First-principles data

r2SCAN predicts that PuNi5H6 [P3m1] has a net magnetization of 0.57 μB/atom.